Calculated properties

Calculations on Mg on C's site in C (space group Fd-3m) (neutral, 2 unpaired electrons, 1e20 defects/cm³) with PBEsol (partly with r2SCAN force constants) + T-matrix and Boltzmann transport (remark: the same calculation in r2SCAN missed its lab check; leaves out scattering by the defect's spin or reorientation; rough, as its spin state depends on the k-points; sensitive to a small gap between the defect's levels) yield a kL (T = 200 K) of 389 W/m·K, a kL (T = 400 K) of 291 W/m·K and a kL (T = 600 K) of 289 W/m·K.

With HSE06 (partly with r2SCAN force constants) + T-matrix and Boltzmann transport, we obtain for a Rh_Si center in zinc-blende Ge0.5Si0.5 (ordered host, 1×10²⁰ defects per cm³ in charge state 0, spin 2S = 1) (remark: the same calculation in r2SCAN missed its lab check; leaves out scattering by the defect's spin or reorientation; rough, as its electronic state depends on the k-points; the real, disordered material conducts heat much less well) a kL (T = 200 K) of 32.0 W/m·K, a kL (T = 400 K) of 22.9 W/m·K and a kL (T = 600 K) of 18.7 W/m·K.